Crystal & Space group & Method & DOS within ~0.4 eV of EF [states/eV per atom] \\
\hline
AlHf6As2 & P-62m, No. 189 & DFT (LDA) & 0.398 \\